DFT results

## TaMoN/AlP(001) contact
r2SCAN results
interface energy per unit area: 0.46 J m⁻²

## TiN/ZnO(000-1) contact
r2SCAN results
interface energy per unit area: -1.01 J m⁻²

## YSi/Si(111) contact, with In segregation
r2SCAN results
interface energy per unit area: 0.87 J m⁻²

## Pd3B/InGaAs2(110) contact
r2SCAN results
interface energy per unit area: 0.40 J m⁻²

## NiAl/diamond(111) contact
r2SCAN results
interface energy per unit area: 3.88 J m⁻²

## TiCu2Al/GaN(0001) contact
r2SCAN results
interface energy per unit area: 1.48 J m⁻²

## TaC on Ge(001)
r2SCAN results
interface energy per unit area: 1.47 J m⁻²

## ScRh/AlGaN2(000-1) contact
r2SCAN results
interface energy per unit area: 1.38 J m⁻²